## manganese zinc gallium oxide MnZnGa4O8 (No. 216), biaxially strained by +2% in the (111) plane
r²SCAN results
remark: doubtful
hole effective mass (harmonic mean over directions): 2.028 mₑ

## Br3LiNa2O3W (No. 146)
r²SCAN results
volume: 19.3 Å³ per atom

## Ru6Cu2IrCo6 intermetallic (No. 8), uniaxial strain ε = +0.8% along [001]
r²SCAN results
remark: not the ground state
density of states within about 0.4 eV of the Fermi energy: 0.994 states/eV per atom
spin polarisation of the electronic states near the Fermi level: -9.42 %
maximum spin magnetic moment on a single atom: 2.059 Bohr magnetons
strain energy per atom: 0.858 meV/atom
tension-positive uniaxial stress: 2.748 GPa

## nickel silicide Ni5Si2 (No. 15)
optPBE-vdW results
volume: 11.3 Å³ per atom

## LaPdGeN (P4/nmm)
AM05 results
density of states within about 0.2 eV of the Fermi energy: 0.410 states/eV per atom

## rubidium manganese antimonide RbMnSb (No. 129)
WC results
remark: not the ground state
magnetization M: 1.37 Bohr magnetons per atom

## In3SiCP2N (Pm)
MGGAC results
calculated energy band gap: 0.51 eV

## MnNi2 intermetallic (No. 71)
RPA@PBEsol results
remark: not the ground state; doubtful: it includes the strain energy of another functional's geometry
E_f: 0.02 eV/atom

## V2CrRh9 (P4/mmm), on the lattice of V2CrCo9
GGA-PBEsol results
magnetization M: 0.05 Bohr magnetons per atom

## Ag2CdSe3SnTe (No. 38)
GGA-PBEsol results
E_f: -0.22 eV/atom

## Ba2H3N3Sr4 (No. 12)
HSE03 results
calculated min. direct gap: 2.419 eV

## tantalum chromium niobium carbide TaCrNb2C4 (No. 12)
GGA-PBEsol results
average distance from the Ta site to its 6 nearest neighbors: 2.186 Å

## BaC2CoO6 (No. 166), ferromagnetic (10-11) planes stacked antiferromagnetically
HSE results
magnetization M: 0.00 Bohr magnetons per atom

## MnBr2 (C2/m)
EV93 results
maximum spin magnetic moment on a single atom: 4.460 Bohr magnetons
measured: MnBr2 (CdI2 type, P-3m1): ordered moment 5 μB (for Mn)

## Cd3Zn5S6Te2 (P3m1)
PET-OMAD-S (machine-learned potential) results
bulk elastic modulus: 60 GPa

## PbMg2Cl6 (P-31m)
TASK results
calculated energy band gap: 5.91 eV